Computed values

Formula	Method	Remark	Result
substitutional chlorine impurity (Cl_O) in an amorphous oxide of In and Zn in the atomic ratio 1:1	DFT-r2SCAN	a learned potential made the glass; not checked against measurements; some sites trap no further electrons; some of its traps are shallow in r2SCAN, and may ionise in a larger cell	standard deviation over sites of the transition level (+1/-1) 0.23 eV
interstitial H in amorphous Sn-Zn oxide (Sn:Zn = 2:1)	HISS	a learned potential made the glass; not checked against measurements; some of its traps are shallow in r2SCAN, and may ionise in a larger cell	standard deviation over sites of the transition level (+1/-1) 0.39 eV; standard deviation over sites of the transition level (+1/-1, after any downhill hop at each charge) 0.35 eV
O vacancy occupied by a single H atom in amorphous In-W-Zn-O (In:W:Zn = 3:1:2)	DD-PBE0	a learned potential made the glass; not checked against measurements; single trapped electrons weren't searched, and may be lower in hybrids; at some sites another trap is over 1 eV lower	standard deviation over sites of the transition level (+1/-1) 0.31 eV; standard deviation over sites of the transition level (+1/-1, after any downhill hop at each charge) 0.33 eV
H_i in a-In-Hf-Zn-O (In:Hf:Zn = 3:1:2)	DFT-HSE06	a learned potential made the glass; not checked against measurements; the RPA puts such levels lower in energy; some of its traps are shallow in r2SCAN, and may ionise in a larger cell	standard deviation over sites of the transition level (+1/-1) 0.21 eV; standard deviation over sites of the transition level (+1/-1, after any downhill hop at each charge) 0.19 eV
interstitial H in amorphous In-Ge oxide (In:Ge = 5:1)	DD-PBE0	a learned potential made the glass; not checked against measurements; some of its traps are shallow in r2SCAN, and may ionise in a larger cell	standard deviation over sites of the transition level (+1/-1) 0.18 eV; standard deviation over sites of the transition level (+1/-1, after any downhill hop at each charge) 0.18 eV
V_O defect in amorphous In-Sn oxide, In/Sn = 9/1	HISS	a learned potential made the glass; not checked against measurements; some of its traps are shallow in r2SCAN, and may ionise in a larger cell; leaves out sites that trap nothing; at some sites another trap is over 1 eV lower	standard deviation over sites of the transition level (+2/0) 0.49 eV; standard deviation over sites of the transition level (+2/0, after any downhill hop at each charge) 0.46 eV; standard deviation over sites of the transition level (+2/0, with both charges kept at one site) 0.46 eV
a-In-Sn-O (In:Sn = 1:1) containing an H_i defect	DFT-HSE06	a learned potential made the glass; not checked against measurements; the RPA puts such levels lower in energy; some of its traps are shallow in r2SCAN, and may ionise in a larger cell	standard deviation over sites of the transition level (+1/-1) 0.24 eV; standard deviation over sites of the transition level (+1/-1, after any downhill hop at each charge) 0.24 eV
V_O defect in amorphous Sn-Zn oxide, Sn/Zn = 1/2	DD-PBE0	a learned potential made the glass; not checked against measurements; some of its traps are shallow in r2SCAN, and may ionise in a larger cell	standard deviation over sites of the transition level (+2/0) 0.45 eV; standard deviation over sites of the transition level (+2/0, after any downhill hop at each charge) 0.44 eV; standard deviation over sites of the transition level (+2/0, with both charges kept at one site) 0.31 eV
an O vacancy in amorphous In-Sb oxide (In:Sb = 5:1)	DFT-r2SCAN	a learned potential made the glass; not checked against measurements; the RPA puts such levels lower in energy; some of its traps are shallow in r2SCAN, and may ionise in a larger cell; leaves out sites that trap nothing; at some sites another trap is over 1 eV lower	standard deviation over sites of the transition level (+2/0) 0.33 eV; standard deviation over sites of the transition level (+2/0, after any downhill hop at each charge) 0.32 eV; standard deviation over sites of the transition level (+2/0, with both charges kept at one site) 0.22 eV
H_i in a-In-Ga-Mg-O (In:Ga:Mg = 1:1:1)	DFT-HSE06	a learned potential made the glass; not checked against measurements; the RPA puts such levels lower in energy	standard deviation over sites of the transition level (+1/-1, counting only the hydride at -1) 0.16 eV
O vacancy in amorphous Al–Sn–Zn–O with a cation ratio Al:Sn:Zn of 1:2:4	DD-PBE0	a learned potential made the glass; not checked against measurements	standard deviation over sites of the transition level (+2/0) 0.33 eV; standard deviation over sites of the transition level (+2/0, after any downhill hop at each charge) 0.27 eV; standard deviation over sites of the transition level (+2/0, with both charges kept at one site) 0.33 eV